| compound | space group | case | functional | D(E) averaged from about 0.4 eV below to about 0.4 eV above EF [states/eV per atom] |
|---|---|---|---|---|
| TaMo3C2N2 | P-6m2, no. 187 | B_C center, 1 in 8 | r²SCAN | 0.262 |